First-principles data

We ran HSE06+D3 on MgSe (space group P4/nmm) and found that its theoretical band gap is 3.04 eV. Experimentally, MgSe (zinc blende, F-43m) has a band gap of 4.05 eV (300 K).
We ran evGW0@r2SCAN on HfRb$_2$Br$_6$ (space group I4/m, no. 87) and found that its theoretical smallest direct gap is 5.984 eV.
When Ta$_2$PtS$_3$Se$_3$ (space group P3m1, no. 156) is calculated with r2SCAN meta-GGA (remark: doubtful: it includes the strain energy of another functional's geometry), the formation energy is -0.82 eV/atom.
We ran r2SCAN meta-GGA on ZnBa$_3$O (space group Pm-3m, no. 221) and found that its volume is 32.5 Å³/atom.
We ran HSE06 hybrid DFT on Ti4Pt4Pb3Si (space group Amm2) (on the lattice of Ti4Pt4Ge3Si) and found that its theoretical smallest direct gap is 1.190 eV.
When HfSnK$_2$TeSe$_3$ (space group Pm, no. 6) is calculated with r2SCAN meta-GGA, the mean distance from Se to its 6 nearest neighbours is 3.103 Å and the mean distance from Te to its 6 nearest neighbours is 3.217 Å.
When ordered AlAs$_{0.8}$Sb$_{0.2}$ (space group R3m, no. 160) is calculated with DFT (PBEsol), the lowest optical phonon at the zone centre (negative if imaginary) is 42.60 cm⁻¹.
We ran rVV10 on WTaSe$_2$Te$_2$ (space group P3m1, no. 156) and found that its density of states within about 0.2 eV of the Fermi level is 0.529 states/eV per atom.
We ran r2SCAN meta-GGA on CdGaAlSe3Te (space group P1) and found that its static dielectric constant is 9.5.
We ran HISS on HfFe5 (space group F-43m) (at 5 GPa) and found that its net magnetic moment is 2.02 μB/atom.
We ran vdW-DF-C09 on Au$_4$Ru$_4$Mo$_3$Ta (space group Imm2, no. 44) and found that its density of states within about 0.4 eV of the Fermi level is 0.734 states/eV per atom.
When MoRhCu2 (space group P4/mmm) is calculated with SCAN, the volume is 13.1 Å³/atom.
When BaSrTe2 (space group P4/mmm) is calculated with r2SCAN meta-GGA, the static dielectric constant is 11.8.
We ran HISS on AlTaTi (space group P6$_3$/mmc, no. 194) and found that its volume is 16.4 Å³/atom.
When scheelite calcium tungstate (under uniaxial strain of -2% in the [001] direction) is calculated with DFT (PBEsol), the lowest optical phonon at the zone centre (negative if imaginary) is 80.87 cm⁻¹, the mean electronic relative permittivity is 3.974, the long-wavelength refractive index (mean over directions) is 1.994 and the birefringence (extraordinary less ordinary index) is 0.017. In the lab, unstrained CaWO4 (I41/a) shows an electronic permittivity of 3.4 (in the basal plane). In the lab, unstrained CaWO4 (scheelite, I41/a) shows a size of the birefringence of 0.017 (at 589 nm). In the lab, unstrained CaWO4 (tetragonal, I41/a) shows a refractive index of 1.92 (anisotropic).
When HgK$_2$Br$_2$Cl$_2$ (space group C2/m, no. 12) is calculated with DFT (PBEsol), the bulk modulus is 20 GPa.
When GaNi$_2$Co (space group P4/mmm, no. 123) (under uniaxial strain of -1% in the [001] direction) is calculated with DFT (PBEsol), the net magnetic moment is 0.47 μB/atom.
When Sb$_2$Al$_3$P$_5$ (space group I-4m2, no. 119) (P = 3 GPa) is calculated with DFT (PBEsol), the lowest optical phonon at the zone centre (negative if imaginary) is -46.16 cm⁻¹.
When InAlP2 (space group P-4m2) (-3% biaxial strain in the (100) plane) is calculated with r2SCANh, the theoretical smallest direct gap is 1.766 eV. As measured, Al0.5In0.5P (alloy, F-43m) has a smallest direct gap of 2.61 eV (film, 6e+17 carriers per cm³, p-type cladding layer in laser structure, photoreflectance).
When CsAs (space group Cmcm) is calculated with r2SCAN meta-GGA, the lattice constant a is 5.622 Å, the lattice constant b is 12.87 Å, the lattice constant c is 4.329 Å, the density is 4.408 g/cm³ and the mean distance to the nearest neighbour is 3.136 Å.
When SnGaCa$_4$ (space group P4/mmm, no. 123) is calculated with DFT (PBEsol) (remark: without LO-TO splitting), the highest zone-center phonon frequency is 183 cm-1.
When PdTi (space group P4/nmm, no. 129) is calculated with HSE06 hybrid DFT, the mean Fermi velocity is 3.760 10⁵ m/s.
When GeSi3 (space group I-42d) (-3% uniaxial strain along [100]) is calculated with r2SCAN meta-GGA, the volume is 20.4 Å³/atom.
When AlBN$_2$ (space group R3m, no. 160) is calculated with r2SCAN meta-GGA (remark: without LO-TO splitting), the highest zone-center phonon frequency is 1166 cm-1.